DFT results

- SnSSe, sheet, +1.2% uniaxial strain along a shortest lattice vector: r²SCAN mean nearest-neighbour (NN) spacing 2.623 Å, thickness d from the bottommost to the topmost atom 3.025 Å, shortest S–X distance (X in the first shell) 2.592 Å, longest S bond length in the first coordination shell 2.616 Å, in-plane strain perpendicular to the loading direction -0.312 %
- W2MoO9 (space group Cmmm), -4.5% biaxial strain in the (010) plane, other dimensions held: PBEsol mean nearest-neighbour (NN) spacing 1.843 Å, shortest O–X distance (X in the first shell) 1.816 Å, longest O bond length in the first coordination shell 1.895 Å
- LiNiO$_2$ (space group P4/mmm), on the lattice of LiTiO2: PBEsol mean nearest-neighbour (NN) spacing 1.973 Å, average nearest-neighbor distance at the 6-coordinate Ni site 2.039 Å
- ordered W$_{0.5}$Mo$_{0.5}$S$_2$ (space group P$\bar{6}$m2), +3.6% shear strain between [1-100] and [0001]: PBE+D3(BJ) mean nearest-neighbour (NN) spacing 2.401 Å, shortest W–X distance (X in the first shell) 2.405 Å, longest W bond length in the first coordination shell 2.409 Å
- CrSe$_4$Tl$_2$Zn$_3$ (space group P$\bar{4}$m2), on the lattice of CrCo3Tl2Se4: rev-vdW-DF2 mean nearest-neighbour (NN) spacing 2.650 Å, average nearest-neighbor distance at the 4-coordinate Zn site 2.524 Å
- Ga$_3$O$_6$Sc (space group Cm), +2.4% biaxial strain in the (001) plane, other dimensions held: PBEsol mean nearest-neighbour (NN) spacing 1.916 Å, shortest Sc–X distance (X in the first shell) 1.999 Å, longest Sc bond length in the first coordination shell 2.352 Å
- RuSi2 (space group Fm-3m), on the lattice of NiSi2: PBEsol mean nearest-neighbour (NN) spacing 2.334 Å, average nearest-neighbor distance at the 8-coordinate Ru site 2.334 Å
- ScBN2 (space group Pmm2), on the lattice of AlBN2: rev-vdW-DF2 mean nearest-neighbour (NN) spacing 1.542 Å, average nearest-neighbor distance at the 3-coordinate Sc site 1.833 Å
- MgPbSSe (space group P4/mmm), on the lattice of PbCdSSe: r²SCAN mean nearest-neighbour (NN) spacing 2.901 Å, average nearest-neighbor distance at the 6-coordinate Mg site 2.921 Å
- TaS2 (space group Pnnm), on the lattice of RuS2: PBEsol mean nearest-neighbour (NN) spacing 2.270 Å, average nearest-neighbor distance at the 6-coordinate Ta site 2.316 Å
- Cl$_4$K$_2$Pd (space group P4/mmm), +3.6% biaxial strain in the (100) plane, other dimensions held: r²SCAN mean nearest-neighbour (NN) spacing 2.604 Å, shortest K–X distance (X in the first shell) 3.288 Å, longest K bond length in the first coordination shell 3.337 Å
- Cu$_2$GaO$_4$Sc (space group C2/m), on the lattice of ScCu2InO4: PBEsol mean nearest-neighbour (NN) spacing 1.925 Å, average nearest-neighbor distance at the 6-coordinate Ga site 2.088 Å
- Al$_2$O$_8$SnZn$_3$ (space group Cm), on the lattice of Cd3Al2SnO8: r²SCAN mean nearest-neighbour (NN) spacing 2.017 Å, average Zn-site bond length (first coordination sphere) 2.151 Å
- WS2, sheet, +2% biaxial strain in its plane: PBEsol mean nearest-neighbour (NN) spacing 2.413 Å, thickness d from the bottommost to the topmost atom 3.092 Å, shortest W–X distance (X in the first shell) 2.413 Å, longest W bond length in the first coordination shell 2.413 Å
- AlIn$_2$N$_3$ (space group Cmc2$_1$), +2.25% biaxial strain in the (100) plane, other dimensions held: PBEsol mean nearest-neighbour (NN) spacing 2.008 Å, shortest In–X distance (X in the first shell) 2.157 Å, longest In bond length in the first coordination shell 2.226 Å
- Co$_4$Fe$_2$InSb (space group R$\bar{3}$m), +4.5% shear strain between [11-20] and [1-100]: PBE mean nearest-neighbour (NN) spacing 2.530 Å, shortest Fe–X distance (X in the first shell) 2.502 Å, longest Fe bond length in the first coordination shell 3.070 Å